At the r2SCAN+rVV10 with HSE06 band edges level, Mo(110) on Li2SiO3(100) (lithium metasilicate structure) shows an E$_c$ − E$_F$ at the interface of 2.75 eV.